Computed values

Crystal, Symmetry, Method, Result
rubidium lead triiodide (RbPbI₃), "R3̄c, rhombohedral", HSE06, theoretical smallest direct gap 2.405 eV; hole mass (harmonic mean over directions) 0.246 m_e
Mg2Hg2Se3S, Pm, PBEsol, median energy of the optical transitions 4.222 eV